Simulation summary

Nb₂RhS₆, Va(S)× (site 1 of 3) in a sheet, 45 atoms/cell by DFT (PBEsol) -> WF 5.75 eV
RbK₂BiI₆ (space group No. 146), Sr(K) (site 1 of 2), 1/8 substitution by r²SCAN+D4 -> total spin magnetic moment of the cell 1 Bohr magnetons, highest spin moment of any atom 0.171 Bohr magnetons